First-principles data

With r2SCAN on r2SCAN+rVV10 geometries, we obtain for an O atom (in C3H7AlO; bonded to C and Al; accepting an H bond from O) of the adsorbed product of the step O-H* + O-AlMe(OiPr)* → (O)2Al(OiPr)* + CH4 (earlier: AlMe2(OiPr) monomer binds at O-H and loses Me as CH4) on a-SiO₂ (4.1 OH/nm²) (coverage 0.69 per nm²) (remark: one small patch, and a learned potential made the glass; the surface is metastable, as it has a lower form; the product may have lower forms) a Bader charge of O (ground state) of -1.39 e, a Bader charge of O (with the core hole, counting its charge) of -0.78 e and an adsorbate's gain of Bader electrons with the core hole (which overstates the charge transfer) of 0.14.